First-principles data

According to r²SCAN, a crystalline Pt3W gate electrode on a-ZrO2, interfacial oxygen 2 nm⁻² (remark: a learned potential made the glass) has a work function of the metal surface exposed by separating the interface of 5.846 eV and a work of adhesion W_ad for rigid separation of 3.187 J m⁻².
According to r²SCAN, CaTi on amorphous ZrO2 (remark: a learned potential made the glass) has a work function of the metal surface exposed by separating the interface of 3.008 eV and a work of adhesion W_ad for rigid separation of 3.898 J m⁻².
At the r²SCAN level, a crystalline VYN2 gate electrode on a-HfSiO4, interfacial oxygen 2 nm⁻² (remark: a learned potential made the glass) shows a work function of the metal surface exposed by separating the interface of 3.327 eV and a work of adhesion W_ad for rigid separation of 2.475 J m⁻².
At the r²SCAN level, a crystalline Zr gate electrode on a-HfSiO4, interfacial oxygen 7 nm⁻² (remark: a learned potential made the glass) shows a work function of the metal surface exposed by separating the interface of 3.534 eV and a work of adhesion W_ad for rigid separation of 1.882 J m⁻².
At the r²SCAN level, crystalline AuTc on amorphous ZrO2 with 7 O/nm² between them (remark: a learned potential made the glass) shows a work function of the metal surface exposed by separating the interface of 5.883 eV and a work of adhesion W_ad for rigid separation of 2.801 J m⁻².
At the r²SCAN level, a crystalline MoC gate electrode on a-Al2O3, interfacial oxygen 2 nm⁻² (remark: a learned potential made the glass) shows a work function of the metal surface exposed by separating the interface of 5.033 eV and a work of adhesion W_ad for rigid separation of 2.374 J m⁻².
According to r²SCAN, Ti3Tc on amorphous Al2O3 (remark: a learned potential made the glass) has a work function of the metal surface exposed by separating the interface of 3.541 eV and a work of adhesion W_ad for rigid separation of 3.685 J m⁻².
According to r²SCAN, a Sn3Al gate electrode on a-HfO2 (remark: a learned potential made the glass) has a work function of the metal surface exposed by separating the interface of 4.217 eV and a work of adhesion W_ad for rigid separation of 1.313 J m⁻².
At the r²SCAN level, a crystalline ZrC gate electrode on a-HfO2, interfacial oxygen 2 nm⁻² (remark: a learned potential made the glass) shows a work function of the metal surface exposed by separating the interface of 4.520 eV and a work of adhesion W_ad for rigid separation of 3.404 J m⁻².
At the r²SCAN level, a crystalline V3YN4 gate electrode on a-HfO2 (remark: a learned potential made the glass) shows a work function of the metal surface exposed by separating the interface of 2.832 eV and a work of adhesion W_ad for rigid separation of 2.417 J m⁻².
At the r²SCAN level, a CdIr gate electrode on a-HfO2 (remark: a learned potential made the glass) shows a work function of the metal surface exposed by separating the interface of 3.911 eV and a work of adhesion W_ad for rigid separation of 0.863 J m⁻².
At the r²SCAN level, Zn3Hf on amorphous Al2O3 (remark: a learned potential made the glass) shows a work function of the metal surface exposed by separating the interface of 3.989 eV and a work of adhesion W_ad for rigid separation of 1.239 J m⁻².